Calculations on substitutional boron on an zirconium site in a-Ni₅₀Zr₅₀ (arithmetic mean over sites) with PBEsol on r2SCAN geometries (remark: not checked against measurements; a learned potential made the glass; only 1 site gave a value; sites were chosen for an easy hop of the host's atom) yield a barrier to hop into a neighbouring Zr vacancy of 0.89 eV.